Calculated properties

| Formula | Space group | System | Theory | Remark | Result |
|---|---|---|---|---|---|
| K2CdH4 | I4/mmm | - | DFT (LDA) | doubtful | reciprocal of the direction-averaged inverse hole effective mass 0.314 mₑ |
| monoclinic ScAu2LaO4 | C2/m, No. 12 | - | optPBE-vdW | doubtful | reciprocal of the direction-averaged inverse hole effective mass 0.969 mₑ |
| monoclinic Sn2GeZnO4 | Pm, No. 6 | - | DFT (LDA) | doubtful: the gap is so narrow that the bands may be inverted | reciprocal of the direction-averaged inverse hole effective mass 0.512 mₑ |
| Cu6SnMoS8 | F-43m | at 4 GPa | DFT-r2SCAN | - | reciprocal of the direction-averaged inverse hole effective mass 0.502 mₑ |
| tetragonal Mg4CsSbAs2 | P4/mmm, No. 123 | (100) plane strained biaxially by +2%, remaining dimensions unchanged | DFT-r2SCAN | doubtful: two programs disagree under PBEsol | reciprocal of the direction-averaged inverse hole effective mass 0.430 mₑ |
| cubic PbCaK2Br6 | Fm-3m, No. 225 | - | PBEsol+D3(BJ) | - | reciprocal of the direction-averaged inverse hole effective mass 1.095 mₑ |
| trigonal TlHgCsCl6 | P312, No. 149 | under uniaxial strain of +2% in the [11-20] direction | DFT-HSE06 | doubtful | reciprocal of the direction-averaged inverse hole effective mass 8.710 mₑ |
| monoclinic Hg2PdK2Cl8 | C2/m, No. 12 | +1.5% (100) biaxial strain | DFT (LDA) | doubtful: it relaxed to a cell whose proportions differ from the given one's by over 8% | reciprocal of the direction-averaged inverse hole effective mass 1.553 mₑ; elastic strain energy 1.810 meV atom⁻¹; avg. in-plane stress (+ = tension) 0.830 GPa |
| Ga6S2OSe6 | Imm2 | on the lattice of Al6S2OSe6 | DFT-r2SCAN | doubtful | reciprocal of the direction-averaged inverse hole effective mass 0.759 mₑ |
| monoclinic GaSc3In2N6 | Pm, No. 6 | - | DFT-r2SCAN | - | reciprocal of the direction-averaged inverse hole effective mass 0.482 mₑ; Hill shear modulus 115.6 GPa; modulus of elasticity (Hill average) 289.6 GPa; Poisson's ratio νH in the Hill approximation 0.253; vL (polycrystal) 7.508 km s⁻¹ |
| Li3AuI4 | Amm2 | - | PBEsol+U | - | reciprocal of the direction-averaged inverse hole effective mass 0.666 mₑ |
| monoclinic GeH2Br2 | C2/m, No. 12 | - | MS2 | doubtful | reciprocal of the direction-averaged inverse hole effective mass 1.710 mₑ |
| monoclinic SnSr2S3 | C2/m, No. 12 | - | PBEsol+D3 | - | reciprocal of the direction-averaged inverse hole effective mass 0.754 mₑ |
| rhombohedral LaGaO3 | R-3c | - | WC | - | reciprocal of the direction-averaged inverse hole effective mass 1.302 mₑ |
| triclinic C16H4Cl4P4 | P-1, No. 2 | - | r2SCAN+D3(BJ) | - | reciprocal of the direction-averaged inverse hole effective mass 2.078 mₑ |
| HfZrSnO6 | P3m1 | - | r2SCAN+rVV10 | - | reciprocal of the direction-averaged inverse hole effective mass 0.957 mₑ |
| matlockite-type BiOBr | - | -4.5% (001) biaxial strain | PBEsol+D3(BJ) | doubtful | reciprocal of the direction-averaged inverse hole effective mass 1.339 mₑ |
| rhodochrosite (MnCO3) | - | under uniaxial strain of +1% in the [0001] direction | DFT (LDA) | doubtful | reciprocal of the direction-averaged inverse hole effective mass 3.043 mₑ |
| trigonal Sb4TeSe3Cl4 | P3m1, No. 156 | -0.8% (0001) biaxial strain | r2SCAN+D3(BJ) | doubtful: two programs disagree under rVV10 | reciprocal of the direction-averaged inverse hole effective mass 1.216 mₑ |
| triclinic TiGeSe4O12 | P-1, No. 2 | - | DFT-PBEsol | doubtful | reciprocal of the direction-averaged inverse hole effective mass 2.766 mₑ |
| K2PtBr6 | P4/mnc | - | DFT-PBEsol | doubtful | reciprocal of the direction-averaged inverse hole effective mass 1.115 mₑ |
| Pb5SSe3Te | I4mm | - | mBEEF | - | reciprocal of the direction-averaged inverse hole effective mass 0.238 mₑ |
| monoclinic Pb3STeSe | C2/m, No. 12 | -1.2% (100) biaxial strain | DFT (LDA) | - | reciprocal of the direction-averaged inverse hole effective mass 0.116 mₑ |
| Zn2SnSiO6 | R3 | - | DFT-PBEsol | - | reciprocal of the direction-averaged inverse hole effective mass 2.333 mₑ; Hill shear modulus 101.9 GPa; modulus of elasticity (Hill average) 264.3 GPa; elastic stiffness constant C11 397.6 GPa; elastic stiffness constant C12 170.1 GPa |
| tetragonal RbCsH2Cl4 | I422, No. 97 | - | BEEF-vdW | doubtful | reciprocal of the direction-averaged inverse hole effective mass 1.786 mₑ |
| orthorhombic SnCl3Br | Pmn21, No. 31 | - | PBEsol+D3(BJ) | - | reciprocal of the direction-averaged inverse hole effective mass 2.566 mₑ |
| Al5As4Sb | I-4 | - | DFT (LDA) | - | reciprocal of the direction-averaged inverse hole effective mass 0.214 mₑ |
| cubic PtCs2F6 | Fm-3m, No. 225 | in the Cs2NiF6 lattice | vdW-DF | doubtful | reciprocal of the direction-averaged inverse hole effective mass 9.033 mₑ |
| rhombohedral Ti2ScNaO6 | R3, No. 146 | - | DFT-r2SCAN | doubtful | reciprocal of the direction-averaged inverse hole effective mass 2.610 mₑ |
| orthorhombic SnHf2GeO8 | Pmmm, No. 47 | - | DFT-r2SCAN | - | reciprocal of the direction-averaged inverse hole effective mass 1.691 mₑ; total-energy difference E − E(ordered Immm) 12.02 meV atom⁻¹ |
| Mo3SSe5 | Cm | +1.5% biaxial strain in the (001) plane | rev-vdW-DF2 | - | reciprocal of the direction-averaged inverse hole effective mass 0.974 mₑ; elastic strain energy 2.892 meV atom⁻¹; avg. in-plane stress (+ = tension) 1.631 GPa |
| monoclinic C4H4As8 | P21/c, No. 14 | - | DFT-PBEsol | - | reciprocal of the direction-averaged inverse hole effective mass 0.788 mₑ |